Bi2ScAlO6 [P4/mmm] by HSE => calculated bandgap 1.92 eV